According to r2SCAN+rVV10, Hg2O (space group P-3m1) has a hyperbolic window width ΔE of 0.00 eV, a CIELAB chroma C*ab of 6, a L* value of 71, a CIELAB red–green component of 0.00, a b* of -6 and a lowest principal plasma energy of 3.53 eV.
At the PBE level, MoBeZn (space group Imma) shows an average volume per atom of 12.2 Å³ per atom.
At the r²SCAN level, LiCu3S8 (space group R-3) shows a spectral width of the transparent region above the lowest plasmon frequency of 0.00 eV, a hyperbolic window width ΔE of 0.00 eV, a CIELAB chroma C*ab of 29, a L* value of 38, a CIELAB red–green component of 18 and a b* of -22.
At the strained cells' levels (r2SCAN, without spin-orbit coupling) level, defect chalcopyrite ZnIn2Te4 (temperature: 300, bands: hse06, carriers: electrons, doping: 19) shows a CBM deformation potential E_def of 3.9 eV.
According to r2SCAN+rVV10, HgZnGeSe4 (space group P-42c) has a theoretical band gap of 0.87 eV.
At the r2SCAN+rVV10 level, HgTl3Bi (space group Cmmm) shows a net spin moment of 0.00 μ_B/atom.
According to anisotropic Eliashberg theory in PBEsol, ZrZnGa2 (space group P4/mmm) has a Tc obtained by solving the anisotropic Eliashberg equations of 0.0 K.
At the PBEsol level, MoNiP2 (space group P63/mmc) shows a heat of formation of -0.68 eV/atom.
According to r2SCAN+rVV10, Tl3(TeO3)F (space group R3) has a net spin moment of 0.00 μ_B/atom.
At the phonons alone in r2SCAN, at 300 K level, LiAl3 (space group P63/mmc) shows an electronic mean free path ℓ at T = 300 K calculated with r²SCAN of 13.1 nm.
At the r2SCAN+rVV10 level, ZnAlSbSe (space group Pmn21) shows a net spin moment of 0.00 μ_B/atom.
According to r2SCAN+rVV10 with independent particles and HSE06's gap, where absorption reaches 1 per μm, Be10P2Se7 (space group I-4m2) (remark: 1.00 eV above the gap) has an optical absorption edge taken at α = 1 μm⁻¹ of 3.12 eV.
At the r²SCAN level, NaSnP (space group R3m) shows a high-frequency dielectric constant of 8.94.
According to HSE06, Li3LaO3 (space group P63/mmc) has a theoretical minimum direct band gap of 4.02 eV, a ρ of 3.65 g/cm3 and an energy relative to the most stable decomposition products of 249 meV/atom.
According to r2SCAN+rVV10, Nowotny–Juza LiZnP has a highest piezoelectric coupling k² for thickness-longitudinal vibration of 2.6 %, a maximum longitudinal piezoelectric strain coefficient of 5.7 pC/N, an e33,max of 0.72 C/m2, a highest longitudinal piezoelectric g constant of 44.0 mV m/N, a hydrostatic piezoelectric coefficient dh of 0.0 pC/N and a maximum shear piezoelectric coefficient of 9.9 pC/N.
According to r²SCAN, AgWO3(OH)·H2O (space group P21) has a high-frequency dielectric constant ε∞ (r2SCAN) of 4.38.
At the r²SCAN level, TaMoS4 (space group P-6m2) shows a ρ of 5.68 g/cm3, an energy relative to the most stable decomposition products of 20 meV/atom, a cohesive energy of the solid of 5.30 eV/atom and a density of states at the Fermi energy of 0.32 per eV per atom.
At the PBEsol level, RbBaIrH6 (space group F-43m) shows a theoretical minimum direct band gap of 3.05 eV.
At the r²SCAN level, O3-NaCoO2 shows a heat of formation of -1.58 eV/atom.
At the a calculation of effective masses (r2SCAN on HSE06's structure, without spin-orbit coupling) level, Mg4ScPS4 (space group Cm) shows a hole effective mass in the heaviest direction of 12.51 m_0, a splitting between the top two valence bands at the VBM of 0.27 eV, a minimum energy separation to the next conduction band for states near the CBM of 0.40 eV, a minimum splitting between the top two valence bands near the VBM of 0.23 eV, a splitting between the spin-up and spin-down conduction band minima of 0.00 eV and a depth of the highest opposite-spin valence state below the valence band maximum of 0.00 eV.
At the r²SCAN level, BaMg2F6 (space group P4/mmm) shows a net spin moment of 0.00 μ_B/atom.
According to r2SCAN+rVV10, MgSbSe2I (space group C2/m) has a ρ of 5.19 g/cm3 and a cohesive energy of the solid of 3.12 eV/atom.
At the r²SCAN level, Ca3GaN3 (space group Imm2) shows a high-frequency dielectric constant of 5.61, a lowest optical phonon frequency at Γ of 148 1/cm, a max. Gamma-point phonon frequency (incl. LO/TO splitting) of 648 1/cm and an average frequency of the IR-active modes of 270 1/cm.
At the r²SCAN level, ordered Y2Ga0.5Al0.5Si3 (space group P-6m2) shows a heat of formation of -0.61 eV/atom.